Compound & Space group & Method & Remark & Formation energy per atom [eV/atom] \\
\hline
Y2LuSc3Pd6 & Immm & vdW-DF2 & - & -0.9 \\
tetragonal Pt-Cu compound Pt2Cu3 & P4_2/m, #84 & vdW-DF-C09 & doubtful: it includes the strain energy of another functional's geometry & -0.1 \\
monoclinic ordered K0.75Na0.25CuS & C2/m, #12 & HSE06 & - & -0.8 \\
tetragonal strontium lanthanum selenide (SrLa4Se5) & I4/mmm, #139 & vdW-DF3-opt1 & doubtful: it includes the strain energy of another functional's geometry & -2.0 \\
orthorhombic bismuth aluminum oxide (BiAlO3) & Pcca, #54 & r²SCAN+D4 & - & -2.3 \\
monoclinic aluminum sulfide (Al5S6) & C2/m, #12 & r²SCAN & - & -0.9 \\
monoclinic ordered WSe1.5Te0.5 & P2/m, #10 & r²SCAN+D3(BJ) & - & -0.5 \\
orthorhombic cesium potassium sulfide (CsKS) & Pnma, #62 & HSE06 & doubtful: it includes the strain energy of another functional's geometry & -1.1 \\
orthorhombic rubidium palladium sulfide (Rb2Pd3S4) & Fddd, #70 & HSE06 & doubtful: it includes the strain energy of another functional's geometry & -0.9 \\
Ti4InGeC2 & P-6m2 & r²SCAN+SOC & doubtful: it includes the strain energy of another functional's geometry & -0.9 \\
tetragonal Pd-Zn-Bi compound Pd9ZnBi2 & P4/mmm, #123 & r²SCAN+D3(BJ)+SOC & doubtful: it includes the strain energy of another functional's geometry & -0.3 \\
Lu4Al3GaC4 & Cm & HSE06 & - & -0.5 \\